Simulation summary

Pt3ThSi [I4mm] / r2SCAN meta-GGA / plasma frequency: 3.63 eV / rms Fermi velocity: 5.12 ×10⁵ m/s / resistivity times mean free path: 19.9 ×10⁻¹⁶ Ω m² / lowest plasma frequency: 3.54 eV / highest plasma frequency: 3.68 eV / resistivity times mean free path along best axis: 18.4 ×10⁻¹⁶ Ω m²
Pt7Co [Fm-3m] / r2SCAN meta-GGA / plasma frequency: 6.81 eV / rms Fermi velocity: 5.35 ×10⁵ m/s / resistivity times mean free path: 6.54 ×10⁻¹⁶ Ω m² / spin polarisation of current: 0.0 %
IrNb8 [I4/mmm] / r2SCAN meta-GGA / plasma frequency: 5.60 eV / rms Fermi velocity: 5.03 ×10⁵ m/s / resistivity times mean free path: 8.76 ×10⁻¹⁶ Ω m² / lowest plasma frequency: 4.91 eV / highest plasma frequency: 6.77 eV / resistivity times mean free path along best axis: 6.24 ×10⁻¹⁶ Ω m²
AlIrNiNb [I-4m2] / r2SCAN meta-GGA / plasma frequency: 1.42 eV / rms Fermi velocity: 2.89 ×10⁵ m/s / resistivity times mean free path: 79.1 ×10⁻¹⁶ Ω m² / lowest plasma frequency: 1.18 eV / highest plasma frequency: 1.81 eV / resistivity times mean free path along best axis: 45.4 ×10⁻¹⁶ Ω m²
Zr2IrP [P21/m] / r2SCAN meta-GGA / plasma frequency: 3.29 eV / rms Fermi velocity: 3.53 ×10⁵ m/s / resistivity times mean free path: 17.7 ×10⁻¹⁶ Ω m² / lowest plasma frequency: 2.66 eV / highest plasma frequency: 3.78 eV / resistivity times mean free path along best axis: 14.9 ×10⁻¹⁶ Ω m²
Pd2Rh5Cr [I4/mmm] / r2SCAN meta-GGA / plasma frequency: 6.16 eV / rms Fermi velocity: 4.44 ×10⁵ m/s / resistivity times mean free path: 6.22 ×10⁻¹⁶ Ω m² / lowest plasma frequency: 5.38 eV / highest plasma frequency: 6.51 eV / resistivity times mean free path along best axis: 5.65 ×10⁻¹⁶ Ω m²
LaCuSi3 [Cmmm] / r2SCAN meta-GGA / plasma frequency: 3.85 eV / rms Fermi velocity: 6.85 ×10⁵ m/s / resistivity times mean free path: 24.4 ×10⁻¹⁶ Ω m² / lowest plasma frequency: 2.18 eV / highest plasma frequency: 4.57 eV / resistivity times mean free path along best axis: 18.5 ×10⁻¹⁶ Ω m²
Ti6GaAl [P-6m2] / r2SCAN meta-GGA / plasma frequency: 1.47 eV / rms Fermi velocity: 2.02 ×10⁵ m/s / resistivity times mean free path: 51.1 ×10⁻¹⁶ Ω m² / lowest plasma frequency: 1.29 eV / highest plasma frequency: 1.77 eV / resistivity times mean free path along best axis: 36.0 ×10⁻¹⁶ Ω m²
Ti2RhIr [Cmmm] / r2SCAN meta-GGA / plasma frequency: 5.52 eV / rms Fermi velocity: 3.96 ×10⁵ m/s / resistivity times mean free path: 7.08 ×10⁻¹⁶ Ω m² / lowest plasma frequency: 5.12 eV / highest plasma frequency: 6.23 eV / resistivity times mean free path along best axis: 5.40 ×10⁻¹⁶ Ω m²
MgCu2-type Pt2Ba / r2SCAN meta-GGA / plasma frequency: 3.40 eV / rms Fermi velocity: 4.65 ×10⁵ m/s / resistivity times mean free path: 20.5 ×10⁻¹⁶ Ω m²
CaMg2Au4Ga [R-3m] / r2SCAN meta-GGA / plasma frequency: 5.79 eV / rms Fermi velocity: 8.83 ×10⁵ m/s / resistivity times mean free path: 13.4 ×10⁻¹⁶ Ω m² / lowest plasma frequency: 5.54 eV / highest plasma frequency: 5.91 eV / resistivity times mean free path along best axis: 13.0 ×10⁻¹⁶ Ω m²
La4Pt2In [Pbam] / r2SCAN meta-GGA / plasma frequency: 2.37 eV / rms Fermi velocity: 3.08 ×10⁵ m/s / resistivity times mean free path: 29.1 ×10⁻¹⁶ Ω m² / lowest plasma frequency: 1.99 eV / highest plasma frequency: 2.92 eV / resistivity times mean free path along best axis: 20.0 ×10⁻¹⁶ Ω m²
Sn4PtPdSr2 [Amm2] / r2SCAN meta-GGA / plasma frequency: 4.27 eV / rms Fermi velocity: 7.37 ×10⁵ m/s / resistivity times mean free path: 20.8 ×10⁻¹⁶ Ω m² / lowest plasma frequency: 4.03 eV / highest plasma frequency: 4.41 eV / resistivity times mean free path along best axis: 18.2 ×10⁻¹⁶ Ω m²
Sn2In3RhSr3 [P-62m] / r2SCAN meta-GGA / plasma frequency: 3.26 eV / rms Fermi velocity: 3.89 ×10⁵ m/s / resistivity times mean free path: 21.6 ×10⁻¹⁶ Ω m² / lowest plasma frequency: 2.64 eV / highest plasma frequency: 3.53 eV / resistivity times mean free path along best axis: 19.8 ×10⁻¹⁶ Ω m²
Zn6Gd2Ge3 [P-62m] / r2SCAN meta-GGA / plasma frequency: 1.88 eV / rms Fermi velocity: 4.10 ×10⁵ m/s / resistivity times mean free path: 61.2 ×10⁻¹⁶ Ω m² / lowest plasma frequency: 1.73 eV / highest plasma frequency: 2.15 eV / resistivity times mean free path along best axis: 50.4 ×10⁻¹⁶ Ω m²
Al2SrSi2 [P63/mmc] / r2SCAN meta-GGA / plasma frequency: 1.21 eV / rms Fermi velocity: 3.28 ×10⁵ m/s / resistivity times mean free path: 120 ×10⁻¹⁶ Ω m² / lowest plasma frequency: 1.20 eV / highest plasma frequency: 1.24 eV / resistivity times mean free path along best axis: 106 ×10⁻¹⁶ Ω m²